DFT results

At the r²SCAN level, the point defect Cd_Ge in argutite (germania) (net spin 2 μB at charge 0 and 1 μB at charge -1) (remark: from an extrapolated curve; such values missed their lab check) shows a lattice relaxation energy in charge state 0, starting from the relaxed structure of charge state -1 of 0.49 eV and a Huang–Rhys factor for lattice relaxation after the charge-state change -1 → 0, evaluated in charge state 0 of 6.5.
According to DD-r2SCAN, the point defect Zr_Ga in zinc-blende gallium(III) phosphide (net spin 1 μB at charge 0 and 2 μB at charge -1) (remark: such values missed their lab check) has a lattice relaxation energy in charge state 0, starting from the relaxed structure of charge state -1 of 0.07 eV, a Huang–Rhys factor for lattice relaxation after the charge-state change -1 → 0, evaluated in charge state 0 of 3.0, an effective harmonic phonon energy of the q = 0 potential energy curve in the 0/-1 configuration coordinate diagram of 20 meV, a lattice relaxation energy in charge state -1, starting from the relaxed structure of charge state 0 of 0.07 eV, a Huang–Rhys factor for lattice relaxation after the charge-state change 0 → -1, evaluated in charge state -1 of 2.9 and an effective harmonic phonon energy of the q = -1 potential energy curve in the 0/-1 configuration coordinate diagram of 21 meV.
At the HISS level, a nearest-neighbor Hᵢ–Sc_Hf pair in HZO (Pc, no. 7) (net spin 0 μB at charge 0 and 1 μB at charge -1) (remark: one charge is never the lowest (negative U); such values missed their lab check) shows a lattice relaxation energy in charge state 0, starting from the relaxed structure of charge state -1 of 1.16 eV, a Huang–Rhys factor for lattice relaxation after the charge-state change -1 → 0, evaluated in charge state 0 of 20, an effective harmonic phonon energy of the q = 0 potential energy curve in the 0/-1 configuration coordinate diagram of 51 meV and an effective harmonic phonon energy of the q = -1 potential energy curve in the 0/-1 configuration coordinate diagram of 47 meV.
According to DD-r2SCAN, In on Hf's site in HfO2 (Pca21) (net spin 1 μB at charge -2 and 0 μB at charge -3) (remark: one charge is never the lowest (negative U); the same atoms are lower as another defect; such values missed their lab check) has a lattice relaxation energy in charge state -2, starting from the relaxed structure of charge state -3 of 1.53 eV, a Huang–Rhys factor for lattice relaxation after the charge-state change -3 → -2, evaluated in charge state -2 of 75, an effective harmonic phonon energy of the q = -2 potential energy curve in the -2/-3 configuration coordinate diagram of 17 meV, a lattice relaxation energy in charge state -3, starting from the relaxed structure of charge state -2 of 1.41 eV, a Huang–Rhys factor for lattice relaxation after the charge-state change -2 → -3, evaluated in charge state -3 of 52 and an effective harmonic phonon energy of the q = -3 potential energy curve in the -2/-3 configuration coordinate diagram of 23 meV.
According to HISS, a nearest-neighbor Nᵢ–In_Ga pair in wurtzite gallium(III) nitride (net spin 1 μB at charge +2 and 2 μB at charge +1) (remark: the pair isn't bound at some charges; such values missed their lab check) has a lattice relaxation energy in charge state +2, starting from the relaxed structure of charge state +1 of 0.98 eV, a Huang–Rhys factor for lattice relaxation after the charge-state change +1 → +2, evaluated in charge state +2 of 27, an effective harmonic phonon energy of the q = +2 potential energy curve in the +2/+1 configuration coordinate diagram of 32 meV, a lattice relaxation energy in charge state +1, starting from the relaxed structure of charge state +2 of 1.22 eV, a Huang–Rhys factor for lattice relaxation after the charge-state change +2 → +1, evaluated in charge state +1 of 28 and an effective harmonic phonon energy of the q = +1 potential energy curve in the +2/+1 configuration coordinate diagram of 40 meV.
According to DD-r2SCAN, Li on Al's site in wurtzite AlN (P63mc) (net spin 1 μB at charge -1 and 0 μB at charge -2) (remark: such values missed their lab check) has a lattice relaxation energy in charge state -1, starting from the relaxed structure of charge state -2 of 0.85 eV, a Huang–Rhys factor for lattice relaxation after the charge-state change -2 → -1, evaluated in charge state -1 of 12, an effective harmonic phonon energy of the q = -1 potential energy curve in the -1/-2 configuration coordinate diagram of 62 meV, a lattice relaxation energy in charge state -2, starting from the relaxed structure of charge state -1 of 0.97 eV, a Huang–Rhys factor for lattice relaxation after the charge-state change -1 → -2, evaluated in charge state -2 of 13 and an effective harmonic phonon energy of the q = -2 potential energy curve in the -1/-2 configuration coordinate diagram of 70 meV.
According to DD-r2SCAN, S on O's site next to Sn on Si's site in α-quartz SiO2 (P3221) (net spin 1 μB at charge +3 and 0 μB at charge +2, in a metastable form at charge +3) (remark: it has rearranged away from the named sites; one charge is never the lowest (negative U); an unsure charge correction; such values missed their lab check) has a lattice relaxation energy in charge state +3, starting from the relaxed structure of charge state +2 of 1.30 eV, a Huang–Rhys factor for lattice relaxation after the charge-state change +2 → +3, evaluated in charge state +3 of 45, an effective harmonic phonon energy of the q = +3 potential energy curve in the +3/+2 configuration coordinate diagram of 23 meV, a lattice relaxation energy in charge state +2, starting from the relaxed structure of charge state +3 of 1.39 eV, a Huang–Rhys factor for lattice relaxation after the charge-state change +3 → +2, evaluated in charge state +2 of 48 and an effective harmonic phonon energy of the q = +2 potential energy curve in the +3/+2 configuration coordinate diagram of 23 meV.
At the HISS level, the point defect Sr_La in hexagonal lanthana (P3̄m1, no. 164) (net spin 2 μB at charge +1 and 1 μB at charge 0) (remark: the same atoms are lower as another defect; such values missed their lab check) shows a lattice relaxation energy in charge state +1, starting from the relaxed structure of charge state 0 of 1.11 eV, a Huang–Rhys factor for lattice relaxation after the charge-state change 0 → +1, evaluated in charge state +1 of 42, an effective harmonic phonon energy of the q = +1 potential energy curve in the +1/0 configuration coordinate diagram of 21 meV, a lattice relaxation energy in charge state 0, starting from the relaxed structure of charge state +1 of 1.18 eV, a Huang–Rhys factor for lattice relaxation after the charge-state change +1 → 0, evaluated in charge state 0 of 43 and an effective harmonic phonon energy of the q = 0 potential energy curve in the +1/0 configuration coordinate diagram of 23 meV.
According to DD-r2SCAN, a nearest-neighbor Va_C–F_C pair in 4H-silicon carbide (P6₃mc, no. 186) (on the hexagonal site of C and the quasi-cubic site of C, net spin 0 μB at charge +1 and 1 μB at charge 0, in a metastable form at charge 0) (remark: it has rearranged away from the named sites; such values missed their lab check) has a lattice relaxation energy in charge state +1, starting from the relaxed structure of charge state 0 of 0.51 eV, a Huang–Rhys factor for lattice relaxation after the charge-state change 0 → +1, evaluated in charge state +1 of 10, an effective harmonic phonon energy of the q = +1 potential energy curve in the +1/0 configuration coordinate diagram of 44 meV, a lattice relaxation energy in charge state 0, starting from the relaxed structure of charge state +1 of 0.49 eV, a Huang–Rhys factor for lattice relaxation after the charge-state change +1 → 0, evaluated in charge state 0 of 9.4 and an effective harmonic phonon energy of the q = 0 potential energy curve in the +1/0 configuration coordinate diagram of 46 meV.
At the r²SCAN level, a nearest-neighbor Oᵢ–Al_Zn pair in IGZO (P2/m, no. 10) (with its cations ordered, net spin 0 μB at charge +1 and 1 μB at charge 0, in a metastable form at charge +1) (remark: a lower electronic state was found; one charge is never the lowest (negative U); such values missed their lab check) shows a lattice relaxation energy in charge state +1, starting from the relaxed structure of charge state 0 of 1.59 eV.
According to DD-r2SCAN, the point defect Taᵢ in beta-silicon nitride (P6₃/m, no. 176) (net spin 2 μB at charge +1 and 1 μB at charge 0) (remark: such values missed their lab check) has a lattice relaxation energy in charge state +1, starting from the relaxed structure of charge state 0 of 0.69 eV, a Huang–Rhys factor for lattice relaxation after the charge-state change 0 → +1, evaluated in charge state +1 of 9.6, an effective harmonic phonon energy of the q = +1 potential energy curve in the +1/0 configuration coordinate diagram of 60 meV, a lattice relaxation energy in charge state 0, starting from the relaxed structure of charge state +1 of 0.63 eV, a Huang–Rhys factor for lattice relaxation after the charge-state change +1 → 0, evaluated in charge state 0 of 9.2 and an effective harmonic phonon energy of the q = 0 potential energy curve in the +1/0 configuration coordinate diagram of 56 meV.
At the HSE06 level, the point defect Ir_In in bixbyite indium(III) oxide (on the In site with 6 O neighbours at a mean 2.18 Å, net spin 3 μB at charge +3 and 2 μB at charge +2) (remark: such values missed their lab check) shows a lattice relaxation energy in charge state +3, starting from the relaxed structure of charge state +2 of 0.67 eV, a Huang–Rhys factor for lattice relaxation after the charge-state change +2 → +3, evaluated in charge state +3 of 16, an effective harmonic phonon energy of the q = +3 potential energy curve in the +3/+2 configuration coordinate diagram of 35 meV, a lattice relaxation energy in charge state +2, starting from the relaxed structure of charge state +3 of 0.71 eV, a Huang–Rhys factor for lattice relaxation after the charge-state change +3 → +2, evaluated in charge state +2 of 16 and an effective harmonic phonon energy of the q = +2 potential energy curve in the +3/+2 configuration coordinate diagram of 38 meV.
According to HSE06, a vanadium-for-titanium substitution in anatase titania (net spin 1 μB at charge 0 and 2 μB at charge -1) (remark: such values missed their lab check) has a lattice relaxation energy in charge state 0, starting from the relaxed structure of charge state -1 of 0.96 eV, a Huang–Rhys factor for lattice relaxation after the charge-state change -1 → 0, evaluated in charge state 0 of 16, an effective harmonic phonon energy of the q = 0 potential energy curve in the 0/-1 configuration coordinate diagram of 52 meV, a lattice relaxation energy in charge state -1, starting from the relaxed structure of charge state 0 of 0.99 eV, a Huang–Rhys factor for lattice relaxation after the charge-state change 0 → -1, evaluated in charge state -1 of 17 and an effective harmonic phonon energy of the q = -1 potential energy curve in the 0/-1 configuration coordinate diagram of 52 meV.
According to HSE06, the point defect Cu_Mg in rock-salt magnesia (net spin 2 μB at charge +1 and 1 μB at charge 0) (remark: such values missed their lab check) has a lattice relaxation energy in charge state +1, starting from the relaxed structure of charge state 0 of 1.12 eV, a Huang–Rhys factor for lattice relaxation after the charge-state change 0 → +1, evaluated in charge state +1 of 16, an effective harmonic phonon energy of the q = +1 potential energy curve in the +1/0 configuration coordinate diagram of 60 meV, a lattice relaxation energy in charge state 0, starting from the relaxed structure of charge state +1 of 1.24 eV, a Huang–Rhys factor for lattice relaxation after the charge-state change +1 → 0, evaluated in charge state 0 of 18 and an effective harmonic phonon energy of the q = 0 potential energy curve in the +1/0 configuration coordinate diagram of 64 meV.
At the HSE06 level, the point defect Ca_Sn in cassiterite (stannic oxide) (net spin 2 μB at charge 0 and 1 μB at charge -1) (remark: from an extrapolated curve; such values missed their lab check) shows a lattice relaxation energy in charge state 0, starting from the relaxed structure of charge state -1 of 1.02 eV and a Huang–Rhys factor for lattice relaxation after the charge-state change -1 → 0, evaluated in charge state 0 of 31.